Calculated properties

## Rh3Nb13 in Amm2, #38, point defect Ag_{Rh} (next to 12 Nb and 2 Rh), 1 in every 6 substituted
PET-MAD-S 1.6 (machine-learned potential) results
substitution energy: 1.78 eV

## VInCsCl6 in P312, #149
DFT-PBEsol results
remark: not the ground state
net magnetic moment: 0.33 μB per atom